orthorhombic SnS (space group Pnma, #62), ε_biax = +1.2% in the (010) plane
functional: PET-OMat-S (machine-learned potential)
remark: without LO-TO splitting
highest phonon wavenumber at q = 0 (without LO–TO splitting): 274 1/cm

Zn2SiO4-III (space group Pnma), +1% biaxial strain in the (010) plane, other dimensions held
functional: DFT-r2SCAN
lowest zone-centre optic mode frequency (negative when imaginary): 68.71 1/cm
average electronic part of the relative permittivity: 2.984
static refractive index n(0) averaged over directions: 1.727
expt.: unstrained Zn2SiO4 (willemite): refractive index 1.691 (natural mineral)

TaNb3V6Al2 (space group R3m)
functional: DFT-PBEsol
aggregate compressional wave velocity VP: 6.087 km s⁻¹
transverse sound velocity vt of the polycrystalline aggregate: 3.090 km s⁻¹
Debye temperature from elastic constants: 419.6 K

ordered IrIn0.5Ga0.5 (space group P4/mmm, #123)
functional: DFT-r2SCAN
formation enthalpy: -0.30 eV atom⁻¹

RbKAu2Se2 (space group P-3m1)
functional: optPBE-vdW
C44: 12.92 GPa
νH: 0.321
aggregate compressional wave velocity VP: 2.816 km s⁻¹
transverse sound velocity vt of the polycrystalline aggregate: 1.447 km s⁻¹
Debye temperature from elastic constants: 156.3 K

ordered In0.75Ga0.25Te0.25Se0.25S0.5 (space group Pm, #6)
functional: r²SCAN+D3(BJ)
remark: doubtful: it includes the strain energy of another functional's geometry
formation enthalpy: -0.60 eV atom⁻¹

BaMgCu2 (space group R-3m), on the lattice of BaMgAu2
functional: DFT-r2SCAN
intrinsic resistivity at 300 K: 28.4 μΩ-cm

Ti3Ru2Ga (space group P4/mmm)
functional: DFT-r2SCAN
remark: without LO-TO splitting
highest phonon wavenumber at q = 0 (without LO–TO splitting): 332 1/cm

TiMg2 (space group P6/mmm)
functional: EAM (force field)
G_VRH: 23.68 GPa
Young's modulus (Voigt–Reuss–Hill average): 64.37 GPa
C11: 116.7 GPa
C12: 61.23 GPa
C13: 36.18 GPa
C33: 189.8 GPa

ordered Ba0.5Sr0.5MoO4 (space group I-4m2, #119)
functional: WC
remark: doubtful
mh* (harmonic average over directions): 2.442 m0

FrLuSe2 (space group R-3m, #166)
functional: DFT-PBEsol
computed band gap: 1.57 eV

Pt2Au3 (space group R-3m), +2% biaxial strain in the (0001) plane
functional: DFT-r2SCAN
remark: doubtful
E(ε) − E(0): 9.782 meV/atom

Hg7Cu (space group Fmmm, #69)
functional: DFT-PBEsol
remark: without LO-TO splitting
highest phonon wavenumber at q = 0 (without LO–TO splitting): 140 1/cm

Ru2CuNi (space group Pmm2, #25)
functional: DFT-HSE06
remark: doubtful: it includes the strain energy of another functional's geometry
formation enthalpy: 0.23 eV atom⁻¹

SrHfF6 (space group R-3m, #166), in the unit cell of SrTiF6
functional: DFT-PBEsol
lowest zone-centre optic mode frequency (negative when imaginary): -102.6 1/cm
average electronic part of the relative permittivity: 2.526
static refractive index n(0) averaged over directions: 1.589
birefringence Δn (ne − no): 0.031

KPN2 (space group Fd-3m, #227)
functional: TASK
remark: doubtful
mh* (harmonic average over directions): 0.585 m0